Computed values

Calculations on AsTeTh (space group P4/nmm) with r2SCAN+rVV10 yield a G-modulus of 38.9 GPa and a Young's modulus of elasticity of 101 GPa.
Calculations on MnIrO4 (space group I41md) with r²SCAN yield a G-modulus of 112 GPa and a Young's modulus of elasticity of 294 GPa.
With r²SCAN, we obtain for MoScV (space group Imma) a G-modulus of 33 GPa and a Young's modulus of elasticity of 92 GPa.
With r2SCAN+D4, we obtain for C9H11O2N3S (space group Cc) a G-modulus of 6 GPa and a Young's modulus of elasticity of 16 GPa.
Calculations on Ta3SiC (space group Cmcm) with r²SCAN yield a G-modulus of 134 GPa and a Young's modulus of elasticity of 343 GPa.
Calculations on Y2MnRu3 (space group P63/mmc) with r²SCAN yield a G-modulus of 30 GPa and a Young's modulus of elasticity of 85 GPa.
Calculations on Cr2Se4Ti (space group Cm) with r²SCAN yield a G-modulus of 36 GPa and a Young's modulus of elasticity of 91 GPa.
With r²SCAN, we obtain for BaMg2S3 (space group Immm) a G-modulus of 33 GPa and a Young's modulus of elasticity of 83 GPa.
With r²SCAN, we obtain for CoGe4Mn3Pr2 (space group P-4m2) a G-modulus of 56 GPa and a Young's modulus of elasticity of 140 GPa.
Calculations on Cu2I3Rb (space group Cmcm) with r2SCAN+rVV10 yield a G-modulus of 8 GPa and a Young's modulus of elasticity of 22 GPa.
With r2SCAN+U+rVV10, we obtain for CuC2H3PO3·H2O (space group P2_1/c) a G-modulus of 11 GPa and a Young's modulus of elasticity of 29 GPa.
With r²SCAN, we obtain for CoMn3Nb2 (space group P6_3/mmc) a G-modulus of 95 GPa and a Young's modulus of elasticity of 235 GPa.
Calculations on rock-salt protactinium monocarbide with r²SCAN yield a G-modulus of 85 GPa and a Young's modulus of elasticity of 220 GPa.
With r²SCAN, we obtain for CrIrO4 (space group Cmmm) a G-modulus of 114.6 GPa and a Young's modulus of elasticity of 299 GPa.
With r2SCAN+rVV10, we obtain for CsTaTe3 (space group P6_3/mmc) a G-modulus of 12 GPa and a Young's modulus of elasticity of 30 GPa.
Calculations on Bi4S2Se (space group R-3m) with r2SCAN+rVV10 yield a G-modulus of 18 GPa and a Young's modulus of elasticity of 46 GPa.
Calculations on CuAlGeTe4 (space group I-4) with r2SCAN+rVV10 yield a G-modulus of 24 GPa and a Young's modulus of elasticity of 59 GPa.
With r²SCAN, we obtain for low-temperature La2O6W a G-modulus of 47 GPa and a Young's modulus of elasticity of 126 GPa.
Calculations on IrO4Sc (space group P2/c) with r²SCAN yield a G-modulus of 74 GPa and a Young's modulus of elasticity of 197 GPa.
Calculations on BCuIr (space group Fdd2) with r²SCAN yield a G-modulus of 72 GPa and a Young's modulus of elasticity of 193 GPa.
With r2SCAN+U, we obtain for MgTiVO4 (space group Imma) a G-modulus of 72 GPa and a Young's modulus of elasticity of 191 GPa.
Calculations on CoGeMn2 (space group Imm2) with r²SCAN yield a G-modulus of 43 GPa and a Young's modulus of elasticity of 115 GPa.
Calculations on La2RhSi3 (space group P6/mmm) with r²SCAN yield a G-modulus of 60 GPa and a Young's modulus of elasticity of 150 GPa.
Calculations on AgCu7 (space group Pmmm) with r²SCAN yield a G-modulus of 46 GPa and a Young's modulus of elasticity of 125 GPa.
Calculations on Hf2LuN (space group Cmmm) with r²SCAN yield a G-modulus of 70 GPa and a Young's modulus of elasticity of 175 GPa.
With r²SCAN, we obtain for F8Hg3K2 (space group C2/m) a G-modulus of 8 GPa and a Young's modulus of elasticity of 21 GPa.
Calculations on Sr(OH)2·H2O (space group Pmc21) with r2SCAN+rVV10 yield a G-modulus of 23 GPa and a Young's modulus of elasticity of 61 GPa.
Calculations on strontium peroxide (SrO2) (space group I4/mmm) with r²SCAN yield a G-modulus of 48.8 GPa and a Young's modulus of elasticity of 123 GPa.
Calculations on Sc5S7 (space group C2/m) with r²SCAN yield a G-modulus of 47 GPa and a Young's modulus of elasticity of 121 GPa.
With r²SCAN, we obtain for rock-salt neodymium monotelluride (spin-paired calculation) a G-modulus of 23.7 GPa and a Young's modulus of elasticity of 63 GPa.
Calculations on Ca3H9Ni2 (space group P-3m1) with r²SCAN yield a G-modulus of 50 GPa and a Young's modulus of elasticity of 122 GPa.
Calculations on CdHg2STe2 (space group Imm2) with r2SCAN+rVV10 yield a G-modulus of 14 GPa and a Young's modulus of elasticity of 38 GPa.